Formula, Case, Method, Remark, Result
the gas-phase reaction BMe2(acac) → BMe(acac) + Me, acac: acetylacetonato, ωB97M-V//PBE0-D3(BJ), not checked against measurements, DH_298 (bond dissociation enthalpy) 229.4 kJ mol⁻¹; Gibbs free energy change of the reaction at 298 K and 1 bar 181 kJ mol⁻¹; Gibbs free energy change of the reaction at 500 K and 1 bar 146 kJ mol⁻¹; Gibbs free energy change of the reaction at 700 K and 1 bar 112 kJ mol⁻¹
gas-phase reaction GaPh3 → GaPh2 + Ph, -, r2SCAN-D4//PBE0-D3(BJ), not checked against measurements, DH_298 (bond dissociation enthalpy) 341.1 kJ mol⁻¹
gas-phase reaction Ga(triaz)3 → Ga(triaz)2 + triaz, "triaz: 1,3-diisopropyltriazenido", r2SCAN-D4//PBE0-D3(BJ), not checked against measurements, DH_298 (bond dissociation enthalpy) 320.1 kJ mol⁻¹
the gas-phase reaction ZnMeCl → ZnCl + Me, -, ωB97M(2)//PBE0-D3(BJ), the same calculation in ωB97M-V missed its lab check, DH_298 (bond dissociation enthalpy) 319.8 kJ mol⁻¹
gas-phase reaction SiMe3I → SiMe3 + I, -, ωB97M(2)//PBE0-D3(BJ), -, DH_298 (bond dissociation enthalpy) 345.3 kJ mol⁻¹
gas-phase reaction AsMe2(tBu) → AsMe2 + tBu, -, ωB97M-V//PBE0-D3(BJ) in PySCF, -, DH_298 (bond dissociation enthalpy) 243.2 kJ mol⁻¹
gas-phase reaction AlCl2Br → AlClBr + Cl, -, r2SCAN-D4//PBE0-D3(BJ), not checked against measurements, DH_298 (bond dissociation enthalpy) 469.8 kJ mol⁻¹
gas-phase reaction SiF2Cl2 → SiFCl2 + F, -, ωB97M(2)//PBE0-D3(BJ), -, DH_298 (bond dissociation enthalpy) 655.3 kJ mol⁻¹